Q: What does rVV10 give for a sheet of ordered Hf0.5Ti0.5S2 (C2/m) (number of layers: 4)?
A: The cleavage energy is 0.42 J/m2.

Task: estimate the r2SCAN+D3(BJ) result for a sheet of InSb5Te9 (Cm) (1 layer).
Answer: cleavage energy 0.33 J/m2

Task: estimate the rVV10 result for a sheet of Ti2SnPtSe8 (C2/m) (1 layer thick).
Answer: cleavage energy 0.44 J/m2

Task: estimate the HSE06+D3 result for a sheet of PtOF2 (Pca21) (number of layers: 2).
Answer: cleavage energy 0.24 J/m2